Computed values

## VO(OiPr)3 adsorbed on α-cristobalite SiO2(101) with 4.9 single silanols per nm², non-dissociative adsorption, θ = 0.61 nm⁻²
HSE06-D3//r2SCAN+rVV10 results
remark: the same calculation in r2SCAN+rVV10 missed its lab check
energy of adsorption, negative when adsorption is favorable: -1.44 eV